N on Si's site near the interface of pseudomorphic Si0.75Ge0.25 on Si(001) (3.1 Å into the Si0.75Ge0.25 from interface 1, at a site bonded to 4 Si) was studied in HSE06 (remark: one site in one model), where its net spin moment (charge state +1) equals 0.00 μB, its length of the N atom's shortest bond, to Si (charge state +1) equals 1.990 Å and its intrinsic atomic orbital (IAO) charge of the N atom (charge state +1) equals -0.79 e.
A Si atom (bonded to 3 C and Cl) of intact adsorbed SiMe3Cl on bare Pt(111) (coverage 0.94 per nm²) was studied in r²SCAN+rVV10 (remark: at best metastable, as a reacted form is lower), where its shortest bond length Si-C equals 1.85 Å, its longest bond length Si-C equals 1.86 Å, its bond length Si-Cl equals 2.14 Å and its height above the adsorbate-free surface's top heavy atom equals 3.8 Å.
Within RPBE on rescaled PBEsol geometries, an unsupported (100) film with a thickness of 2.94 nm, made of cubic cobalt (space group Fm-3m, No. 225) (17-layer slab) (remark: a lower magnetic state may have been missed) is found to have a largest atomic magnetic moment of 1.87 μB, a lowest atomic magnetic moment (negative if opposed to the largest) of 1.69 μB and a net sum of the atomic magnetic moments (per 17-atom cell) of 29.24 μB.
Within PBEsol, the band of the wag of CH2 bonded to C and S (mixed with the rock of CH3 bonded to C; one mode per cell) at the reacting site after the step EtSH → SEt* + H* (EtSH dissociates at a bond to H) on clean W(110) (simulation cell of 1.1 nm²) (remark: not checked against measurements; the product may have lower forms) is found to have an infrared intensity (per cell, field normal to the surface) of 7.9 km/mol.
interstitial O near the a-HfO$_{2}$/a-SiO$_{2}$ interface (a-HfO$_{2}$, 1.0 Å from interface 2, neighbours 2 Hf + 1 O at q = +2, 2 Hf + 1 Si at q = -2) was studied in HSE06 (remark: one site in one model; the defect moves or rebonds away from this site), where its net spin moment (charge state -1) equals 1 μB, its length of the O atom's shortest bond, to Si (charge state -1) equals 1.643 Å, its intrinsic atomic orbital (IAO) charge of the O atom (charge state -1) equals -0.88 e and its largest Hirshfeld spin of one atom, on O (charge state -1) equals 0.61 μB.
Al substituting for Si at the coincidence interface of Pnma NiSi(010) with two sheets of graphene (substituting for Si 1.4 Å from the interface plane, one solute atom per 1.13 nm², matched at 4:21 surface cells, rotated by 12.6°, graphene strained by 2.4% and 1%) was studied in r²SCAN+rVV10 (remark: not checked against measurements; an idealized interface, with no sites tried inside the graphene), where its segregation energy from a substitutional site in bulk NiSi (negative if bound) equals -0.13 eV.
Within rev-vdW-DF2, the band of the C-O stretch of CO bonded to Mo (the lower in wavenumber of 2 such; 4 modes per cell) at the reacting site after the step Mo(CO)6 → Mo(CO)5* + CO* on clean Cu(111) (simulation cell of 0.9 nm²) (remark: the product may have lower forms) is found to have a mean length of the stretching bonds of 1.159 Å.
Within PBEsol ΔSCF on r²SCAN+rVV10 geometries, a Co atom (bonded to 10 C) of intact adsorbed CoCp2 on clean Ru(0001) (0.99 nm⁻² coverage) (remark: not checked against measurements; may be in another magnetic state; less sure for a transition metal in a compound) is found to have a core-level Co 2p3/2 binding-energy shift (relative to Co bonded to 7 C in gaseous CoCp(CO)2, after adding the adsorbate-free surface's work function) of -2.97 eV.
Within r²SCAN on HSE06 geometries, a pair made of a vacancy on the oxygen sublattice and a sulfur-for-oxygen substitution in monoclinic hafnia (space group P2$_{1}$/c, No. 14) (charge +1, spin 1/2, on the O site with 3 Hf at a mean 2.08 Å and the O site with 3 Hf at a mean 2.08 Å, about C1 symmetry, nucleus: Hf with 6 O at 2.04 to 2.22 Å, with the most spin) (remark: hardly checked against measurements for such a metal; the orbital term is left out, and may be large; the isotropic part lacks core polarization) is found to have an isotropic ¹⁷⁷Hf hyperfine coupling a of 88.3 MHz and an axial ¹⁷⁷Hf hyperfine coupling b (A∥ = a + 2b) of 10.4 MHz.
Within r²SCAN+rVV10, (Zn, Hf) co-doped layered hexagonal Al$_{0.67}$Sc$_{0.33}$N with 8.33% Zn and 8.33% Hf on the cation sites, layers held flat (cell and ions relaxed to zero stress, single Al$_{24}$Sc$_{16}$Hf$_{4}$Zn$_{4}$N$_{48}$ SQS cell) is found to have an effective coordination number of Zn of 4.5, a mean bond length of Zn of 2.115 Å, an effective coordination number of N of 4.4 and a mean bond length of N of 2.038 Å.
An O atom (in Cl2MoO; bonded to Mo, and to Si and Co of the surface) of reacted MoOCl4 (split into Cl2MoO (on Co and Si), Cl (on Si) and Cl (on Co and Si)) on bare CoSi2(111), ending in a Si-Co-Si trilayer (coverage 0.91 per nm²) was studied in r²SCAN on r²SCAN+rVV10 geometries (remark: other products may be lower), where its Bader charge of O (ground state) equals -1.30 e, its Bader charge of O (with the core hole, counting its charge) equals -0.86 e and its adsorbate's gain of Bader electrons with the core hole (which overstates the charge transfer) equals 0.72.
an Al vacancy near the interface of SiO$_{2}$ deposited on the polar faces of Al$_{0.25}$Ga$_{0.75}$N (5.8 Å into the Al$_{0.25}$Ga$_{0.75}$N from interface 1, the metal face, (0001), of Al$_{0.25}$Ga$_{0.75}$N against SiO$_{2}$, site bonded to 4 N) was studied in HSE06 (remark: one site in one model; the defect moves or rebonds away from this site), where its net spin moment (charge state +3) equals 0.00 μB and its shortest distance across the vacancy, N-N (charge state +3) equals 1.26 Å.
Within r²SCAN-D4/SMD//B3LYP-D4, the aqueous cleavage of the Hf-O bond of Hf(OH)3-OAl(OH)2(H2O) (a cluster model of doped or mixed HfO2) by F⁻ (3 additional explicit water molecules, 1 M etchant, pathway in which the metal first binds the incoming group) (remark: this method missed its lab check; the change with temperature is unreliable; the metal has fewer neighbors than in many solids, so may react far more easily than its film; the metal may hold too few waters; ωB97M-V's barriers on metals are below measured ones; forms with a further bridge, which can be much lower, were left out) is found to have a log10 of the Eyring rate per bond in s⁻¹ (80 °C, 1 mol/L of etchant) of 5.9.
An ordered alloy with indium at a site fraction x = 1/16 on the germanium sublattice of germanium (space group Fd-3m, No. 227) (neutral Ge$_{15}$In supercell, space group F-43m, uniaxial tension along [111], all other stress components relaxed) was studied in r²SCAN (remark: on a k-mesh that may miss the band edges), where its calculated band gap (from the highest filled to the lowest empty level, so zero if the guest adds carriers, at 0% tensile strain) equals 0.00 eV, its calculated band gap (from the highest filled to the lowest empty level, so zero if the guest adds carriers, at 1% tensile strain) equals 0.00 eV, its calculated band gap (from the highest filled to the lowest empty level, so zero if the guest adds carriers, at 2.5% tensile strain) equals 0.00 eV, its calculated band gap (from the highest filled to the lowest empty level, so zero if the guest adds carriers, at 5% tensile strain) equals 0.00 eV, its calculated band gap (from the highest filled to the lowest empty level, so zero if the guest adds carriers, at 7.5% tensile strain) equals 0.00 eV and its calculated band gap (from the highest filled to the lowest empty level, so zero if the guest adds carriers, at 10% tensile strain) equals 0.00 eV.
Within r²SCAN on HSE06 geometries, Ga on Mg's site next to Ti on Mg's site in MgO (space group Fm-3m) (charge 0, spin 1/2, about C2v symmetry, nucleus: O with 1 Ga at 2.08 Å and 5 Mg at 2.12 to 2.15 Å, 4.35 Å from the atom with the most spin, mean of 2 alike) (remark: this charge is never the stable one) is found to have a quadrupole coupling eQVzz/h of ¹⁷O of -1.93 MHz and a net spin on the atom (in its Voronoi cell) of -0.012 electrons.
the second transition state in the aqueous cleavage of the Ge-O bond of Ge(GeH3)(OH)2-OGeH3 (a cluster model of germanium's native oxide) by HF2⁻ (3 further explicit waters, etchant at 1 mol/L, associative path; at this point: Ge-O breaks and H transfer) was studied in B3LYP-D4/C-PCM, where its Ge-O distance (bond to the leaving group) equals 2.064 Å and its magnitude of the imaginary frequency equals 75 cm-1.
B on Se's site in zinc-blende ZnSe (space group F-43m) (charge -1, 2 unpaired electrons) was studied in HSE06 (remark: its small supercell probably lowers the symmetry; from a small supercell, whose images affect the defect strongly), where its distance from B to Zn (the 4 nearest Zn) equals 2.14 Å and its stretching force constant between B and Zn (the 4 nearest Zn) equals 4.3 eV/Å².
The etch step (*N)SiF3 + HF(g) + NH3(g) → *NH + NH3(g) + SiF4(g) (HF breaking the last Si-N back bond, with NH3 as the proton's relay; once the site has reacted with 2 HF; the site also has a dative bond to *NH2) on β-Si$_{3}$N$_{4}$(10-10) with NH$_{2}$ and NH coverages of 4.5 and 4.5 nm⁻² (in-plane cell area of 1.32 nm²) was studied in HSE06-D3(BJ)//r²SCAN+rVV10 with a ωB97M-V cluster correction (remark: not checked against measurements), where its co-adsorption energy of both molecules before reaction (negative if bound) equals -1.38 eV, its reaction energy (from the separated reactants to the separated products) equals -0.31 eV, its reaction energy (from the separated reactants to the adsorbed products, before desorption) equals -1.90 eV and its desorption energy of both gaseous products equals 1.59 eV.
Within r²SCAN+rVV10, a surface O atom (bonded to H and Si, and to Sr of the adsorbate; 0.1 Å above the adsorbate-free surface's top heavy atom) beside intact adsorbed Sr(C5Me5)2 on low-cristobalite SiO$_{2}$ (101) facet terminated by single silanols at 4.9/nm² (0.61 nm⁻² coverage) (remark: at best metastable, as a reacted form is lower) is found to have a bond length O-H of 0.97 Å, a bond length O-Si of 1.64 Å and a bond length O-Sr (to the adsorbate) of 2.97 Å.
Within PBEsol ΔSCF on r²SCAN+rVV10 geometries, a C atom (in C9H21O3Ti; bonded to 3 H and C; one of 6 alike) of the adsorbed product of the step O-H* + Ti(OiPr)4 → O-Ti(OiPr)3* + iPrOH on hydroxylated wurtzite ZnO(10-10), with 3.0 terminal OH, 3.0 bridging OH and 3.0 H2O per nm² (coverage 0.75 per nm²) (remark: not checked against measurements; the product may have lower forms) is found to have a core-level C 1s binding-energy shift (relative to C bonded to 3 H and C in gaseous Ti(OiPr)4) of -0.64 eV.
Within HSE06 on r²SCAN+rVV10 geometries, ZrO$_{2}$:Gd (12.5 cat%) in the monoclinic P21/c phase with compensating V_O on 3.12% of sites (Zr$_{28}$Gd$_{4}$O$_{62}$ SQS supercell, one configuration, matched to the polar phase's (001) plane at 0% biaxial strain, own lowest-energy orientation) (remark: not checked against measurements; a more distorted form of the stress-free polar phase is lower; 4f levels left out) is found to have a highest filled level relative to the polar Pca21 film's (aligned at the anions) of -0.09 eV and a lowest empty level relative to the polar Pca21 film's (aligned at the anions) of 0.02 eV.
Within RPBE on r²SCAN geometries, a calcium-for-platinum substitution in cubic platinum dialuminide (space group Fm-3m, No. 225) (element-rich limits at μ$_{i}$ = μ$_{i}$(pure element) or where a vacancy formation energy reaches zero, other compounds neglected) (remark: not checked against measurements) is found to have a solution energy (Pt-rich, Ca from bulk Ca) of 3.71 eV and a solution energy (Al-rich, Ca from bulk Ca) of 1.07 eV.
Within TASK on r²SCAN geometries, F-43m AlSb with [Te_Sb] = 1.1×10²¹ cm⁻³ (6.25% of Sb sites) (periodic doping, neutral charge state, lattice vectors held at pristine r2SCAN+rVV10 values, SOC off) (remark: not checked against measurements) is found to have a band velocity relative to the undoped band's (corrected for the array's band folding, at the Fermi surface) of 0.99, a spectral weight kept by the unfolded band (at the Fermi surface) of 90 %, a share of the band on Te (at the Fermi surface) of 6.5 % and a share of the band on the replaced atom before doping (at the Fermi surface) of 3.5 %.
Within PBE0-D3(BJ)/SMD//B3LYP-D4, Si-C scission of SiF$_{3}$-C$_{6}$H$_{5}$ by OH⁻ in water, modelling a low-k film before or after plasma exposure (3 extra explicit H2O, [etchant] = 1 M, associative pathway) (remark: this method missed its lab check; no saddle was found, so a constrained structure stands in for it) is found to have a Gibbs energy of the first transition state relative to the separated reactants (Si-O forms and H transfer, 25 °C) of 33.8 kJ/mol.